Computed values

Q: What does PET-OMat-S (machine-learned potential) give for Ti₂TaSi₆ (space group C222)?
A: The G_Hill is 108.8 GPa, the isotropic Young's modulus in the Voigt–Reuss–Hill (VRH) scheme is 263.1 GPa, the ν (Hill average) is 0.210, the vL (polycrystal) is 7.191 km s⁻¹, the shear sound speed (polycrystalline) is 4.359 km s⁻¹ and the θD from the mean sound velocity is 590.2 K.

Task: estimate the EAM (force field) result for Co₂PtNi₂ (space group I4/mmm).
Answer: G_Hill 57.62 GPa, isotropic Young's modulus in the Voigt–Reuss–Hill (VRH) scheme 156.5 GPa, C11 279.1 GPa, C12 119.6 GPa, C13 166.9 GPa and C33 198.3 GPa

Q: What does SevenNet-0+D3(BJ) (machine-learned potential) give for Mg2Cd5HgTe8 (space group Cm)?
A: The G_Hill is 8.37 GPa, the isotropic Young's modulus in the Voigt–Reuss–Hill (VRH) scheme is 23.42 GPa and the ν (Hill average) is 0.399.

Q: What does SevenNet-l3i5 (machine-learned potential) give for BaTaNb3O6 (space group I4/mmm)?
A: The G_Hill is 79.91 GPa, the isotropic Young's modulus in the Voigt–Reuss–Hill (VRH) scheme is 207.6 GPa, the frequency of the highest optical mode at Γ in the computed cell is 597.8 cm^-1, the excess enthalpy over a mechanical mixture of P4/mmm BaNb₄O₆ and P4/mmm BaTa₄O₆ is -16.74 meV per atom, the ν (Hill average) is 0.299 and the vL (polycrystal) is 6.015 km s⁻¹.